DFT results

DFT (r2SCAN) run on Si-I, complex of indium at a substitutional site and antimony at a substitutional site (In_Si–Sb_Si), charge state 0 (remark: such values missed their lab check; one k-point can split like atoms by about 0.3 eV; the frozen core may make Si's shifts 10 to 20% too large) finished: initial-state Si 2p core-level shift (CLS) in binding energy vs. pristine bulk, mean over 3 atoms 3.1 Å from the defect centre = -0.45 eV, initial-state Si 2p core-level shift (CLS) in binding energy vs. pristine bulk, mean over 3 atoms 3.2 Å from the defect centre = 0.30 eV, initial-state Si 2p core-level shift (CLS) in binding energy vs. pristine bulk, mean over 2 atoms 4.1 Å from the defect centre = 0.08 eV, initial-state Si 2p core-level shift (CLS) in binding energy vs. pristine bulk, mean over 3 atoms 4.8 Å from the defect centre = -0.09 eV, initial-state Si 2p core-level shift (CLS) in binding energy vs. pristine bulk, mean over 3 atoms 5.0 Å from the defect centre = 0.07 eV, initial-state Si 2p core-level shift (CLS) in binding energy vs. pristine bulk, mean over 2 atoms 5.7 Å from the defect centre = 0.10 eV